DFT results

1. tetragonal Co$_{2}$HfB$_{2}$ in I4/mmm: GGA-PBEsol second-order elastic constant C$_{33}$ 439.1 GPa, second-order elastic constant C$_{44}$ 204.1 GPa, Poisson's ratio from the Hill-averaged bulk and shear moduli 0.226, v$_{L}$ (polycrystal) 6.887 km/s, polycrystalline transverse sound velocity 4.096 km/s, Debye temperature Θ$_{D}$ from the average sound velocity 628.9 K
2. trigonal HfSc$_{2}$N$_{3}$ in P$\bar{3}$m1: HSE second-order elastic constant C$_{33}$ 477.8 GPa, second-order elastic constant C$_{44}$ 181.7 GPa, Poisson's ratio from the Hill-averaged bulk and shear moduli 0.191, v$_{L}$ (polycrystal) 7.985 km/s, polycrystalline transverse sound velocity 4.937 km/s, Debye temperature Θ$_{D}$ from the average sound velocity 721.0 K
3. tetragonal Tl$_{5}$CuY in P4/mmm: HSE second-order elastic constant C$_{33}$ 74.50 GPa, second-order elastic constant C$_{44}$ 6.95 GPa, Poisson's ratio from the Hill-averaged bulk and shear moduli 0.386, v$_{L}$ (polycrystal) 2.411 km/s, polycrystalline transverse sound velocity 1.040 km/s, Debye temperature Θ$_{D}$ from the average sound velocity 118.8 K
4. trigonal ordered HfS$_{1.25}$Te$_{0.75}$ in P3m1: rVV10 second-order elastic constant C$_{33}$ 40.06 GPa, second-order elastic constant C$_{44}$ 7.37 GPa, Poisson's ratio from the Hill-averaged bulk and shear moduli 0.271
5. trigonal TiBaP$_{2}$O$_{8}$ in P$\bar{3}$m1: GGA-PBEsol second-order elastic constant C$_{33}$ 84.21 GPa, second-order elastic constant C$_{44}$ 40.88 GPa, Poisson's ratio from the Hill-averaged bulk and shear moduli 0.274, v$_{L}$ (polycrystal) 5.977 km/s, polycrystalline transverse sound velocity 3.337 km/s, Debye temperature Θ$_{D}$ from the average sound velocity 459.2 K
6. tetragonal Ga$_{3}$AgCa in I$\bar{4}$m2: GGA-PBEsol second-order elastic constant C$_{33}$ 116.6 GPa, second-order elastic constant C$_{44}$ 29.32 GPa, directionally averaged bare plasma frequency 5.689 eV, bare in-plane plasma frequency ω$_{p}$,ab 5.486 eV, c-axis unscreened plasma energy 6.075 eV, direction-averaged ρλ 13.07 10⁻¹⁶ Ω m²
7. Z-phase TaCrN in P4/nmm: HSE second-order elastic constant C$_{33}$ 539.6 GPa, second-order elastic constant C$_{44}$ 154.1 GPa, Poisson's ratio from the Hill-averaged bulk and shear moduli 0.243, v$_{L}$ (polycrystal) 6.958 km/s, polycrystalline transverse sound velocity 4.055 km/s, Debye temperature Θ$_{D}$ from the average sound velocity 604.1 K
8. trigonal Al$_{2}$Co$_{2}$Si in P$\bar{3}$m1: GGA-PBEsol second-order elastic constant C$_{33}$ 313.2 GPa, second-order elastic constant C$_{44}$ 114.2 GPa, directionally averaged bare plasma frequency 4.944 eV, bare in-plane plasma frequency ω$_{p}$,ab 5.328 eV, c-axis unscreened plasma energy 4.070 eV, direction-averaged ρλ 9.803 10⁻¹⁶ Ω m²
9. tetragonal ZnRu$_{6}$Si in P4/mmm: HSE second-order elastic constant C$_{33}$ 419.1 GPa, second-order elastic constant C$_{44}$ 135.9 GPa, Poisson's ratio from the Hill-averaged bulk and shear moduli 0.337, v$_{L}$ (polycrystal) 6.275 km/s, polycrystalline transverse sound velocity 3.113 km/s, Debye temperature Θ$_{D}$ from the average sound velocity 440.9 K
10. tetragonal Au$_{2}$TiCaGe in I$\bar{4}$m2: GGA-PBEsol second-order elastic constant C$_{33}$ 132.5 GPa, second-order elastic constant C$_{44}$ 34.48 GPa, directionally averaged bare plasma frequency 2.825 eV, bare in-plane plasma frequency ω$_{p}$,ab 2.947 eV, c-axis unscreened plasma energy 2.561 eV, direction-averaged ρλ 23.44 10⁻¹⁶ Ω m²
11. BaLaAg2Zn2 in P-3m1: GGA-PBEsol second-order elastic constant C$_{33}$ 48.77 GPa, second-order elastic constant C$_{44}$ 15.18 GPa, directionally averaged bare plasma frequency 4.040 eV, bare in-plane plasma frequency ω$_{p}$,ab 4.633 eV, c-axis unscreened plasma energy 2.460 eV, direction-averaged ρλ 15.97 10⁻¹⁶ Ω m²
12. hexagonal Ti$_{2}$NAs in P6$_{3}$/mmc: GGA-PBEsol second-order elastic constant C$_{33}$ 342.9 GPa, second-order elastic constant C$_{44}$ 166.7 GPa, Poisson's ratio from the Hill-averaged bulk and shear moduli 0.253, v$_{L}$ (polycrystal) 7.547 km/s, polycrystalline transverse sound velocity 4.338 km/s, Debye temperature Θ$_{D}$ from the average sound velocity 617.9 K